First-principles data

clean copper (100) surface, ordered monolayer of the carboxylic acid C12H25NO2 (R-COOH → RCOO* + ½ H2, R = 11-aminoundecyl)
functional: BEEF-vdW on rev-vdW-DF2 geometries
remark: not checked against measurements; a small difference, which magnifies errors
reaction energy per added molecule (on going from 3.94 to 4.51 per nm², negative if favourable): -3.0 eV
reaction energy per added molecule (on going from 4.51 to 5.26 per nm², negative if favourable): 0.1 eV

corundum (Al₂O₃), substitutional Te on the O site (Te_O), M_tot = 1 μ_B at q = +3, M_tot = 0 μ_B at q = +2, metastable state at q = +3
functional: r²SCAN
remark: one charge is never the lowest (negative U)
mass-weighted displacement ΔQ between the charge states (+3/+2): 2.17 amu^½ Å
largest displacement of an atom between the charge states (+3/+2): 0.14 Å

adsorbate-free GaAs(110), etch step *AsH2 + *AsH → *As + AsH3(g) (AsH3 forming from AsH2 and a neighbouring AsH; once the site has reacted with 3 HBr), 1.35 nm² surface cell
functional: HSE06-D3(BJ)//r2SCAN+rVV10
remark: not checked against measurements; the initial surface may have a lower form; the product's form varies between like surfaces
reaction energy (to the separated products): 1.59 eV
reaction energy (to the adsorbed products, before desorption): 0.37 eV

low quartz (SiO₂), K interstitial (Kᵢ), charge 0, spin 1/2, about C1 symmetry, nucleus: Si with 4 O at 1.68 to 1.75 Å, with the most spin
functional: PBEsol on HSE06 geometries
remark: this charge is never the stable one
net spin on the atom (in its Voronoi cell): 0.528 electrons

MoP [P6̄m2, no. 187], substitutional Nb on the Mo site (Nb_Mo), chemical-potential range limited by precipitation of the pure elements or by vacancies forming spontaneously, without other compounds as competing phases
functional: RPBE on r2SCAN geometries
remark: not checked against measurements
solution energy (Mo-rich, Nb from bulk Nb): -0.58 eV
solution energy (P-rich, Nb from bulk Nb): -1.83 eV

clean iridium (111) surface, ordered monolayer of C6H6O (R-OH → RO* + ½ H2, R = phenyl), Γ = 4.49 molecules nm⁻², 2/cell
functional: rev-vdW-DF2
remark: not checked against measurements
work function of the uncoated surface: 5.79 eV

wurtzite-type GaN with beryllium substituted on 4.17% and hafnium on 4.17% of the cation sites, zero pressure, single Ga₄₄Be₂Hf₂N₄₈ SQS realization, uniform (no nucleation or domain walls) switching through the layered hexagonal structure
functional: GGA-PBEsol
remark: the same calculation in r2SCAN+rVV10 missed its lab check; real films switch at far lower fields
intrinsic coercive field from the path's steepest slope (forward): 33.6 MV/cm
intrinsic coercive field from the path's steepest slope (backward): 32.7 MV/cm

amorphous phase of In-Ga-Zn-O with 2:1:1 cation stoichiometry, O atom (bonded to 2 In, 1 Ga and 1 Zn; to 1 In, 1 Ga and 1 Zn without the defect; 2.86 Å from the defect) at an O vacancy with one H 2.6 Å away (charge -1; as H on metal; the missing O was bonded to 1 In, 1 Ga and 2 Zn; the metals nearest to the vacant site are Ga at 1.6 Å, In at 1.7 Å, Zn at 2.2 Å, Zn at 2.3 Å and Zn at 3.6 Å)
functional: LAK on r2SCAN geometries
remark: such values missed their lab check; a learned potential made the glass; metals trap two of the electrons, and in HSE06 such forms are almost never as stable as charge +1
quadrupole coupling C_Q of ¹⁷O: 3.28 MHz